PbCo(SeO4)2 (C2/m, #12) by r2SCAN+U -> per-atom electron population of the occupied Se(4p) states 1.4, mean energy of the filled selenium 4p states measured from the valence band edge -6.19 eV, per-atom electron population of the occupied O(2p) states 4.9, mean energy of the filled oxygen 2p states measured from the valence band edge -3.15 eV
CaScPt2Ga (I-4m2, #119) by r2SCAN -> interband ε_2 at 0.5 eV 54, interband ε_2 at 0.75 eV 25, interband ε_2 at 1 eV 20, interband ε_2 at 1.25 eV 24, interband ε_2 at 1.5 eV 15, interband ε_2 at 2 eV 11
A15 Nb3Al (Pm-3n) by r2SCAN (remark: metallic, and in good metals electrons carry most of the heat) -> B/G ratio 5.27, longitudinal sound velocity 5.37 km s⁻¹, transverse sound velocity 2.09 km s⁻¹, average sound speed v_avg 2.37 km s⁻¹, Debye temp. 272 K, κ_min 0.79 W/(m K) [measured: longitudinal speed of sound 5.76 km/s (polycrystal, 300 K), Debye temperature 283 K (A15)]
Bi4In9Ga3S24 (Pm, #6) by r2SCAN shifted to the HSE06 gap + spin-orbit coupling -> static index of refraction (electronic only) 2.74, ε_∞ 7.50, real part of the complex refractive index at 589 nm 3.04, Δn (long-wavelength limit) 0.094, optical birefringence at 589 nm 0.146, threshold energy for direct absorption of 1 per micrometer 2.47 eV
TiNiSi-type LaPtSn (Pnma, #62) by r2SCAN -> ⟨ε_2^inter⟩ (800–2500 nm) 25
Ca3MgAg8 (R3m, #160) by r2SCAN -> g(E_F) 0.43 per eV per atom
Li5Fe5Si7O24 (P1) by HSE06 -> calculated min. direct gap 4.18 eV
(H3O)Br·2H2O (P1, #1) by r2SCAN+rVV10 -> valence-band hole effective mass at an angle of 7° to a 2.5 m_e, effective mass of holes at 8° to the c-axis 5.7 m_e